We ran GGA-PBEsol on the (100) face of iridium aluminum oxide IrAlO<sub>4</sub> (Cmmm) (9.3 Å thick film) and found that its density of states within about 0.2 eV of the Fermi level is 0.523 states/eV per atom.
We ran MACE-MPA-0 (machine-learned potential) on the neutral point defect Ga<sub>Ti</sub> in intermetallic Ti<sub>2</sub>RhPtGa<sub>2</sub> (P-6m2) (36-atom supercell, elemental reference states) and found that its defect formation energy is 1.31 eV.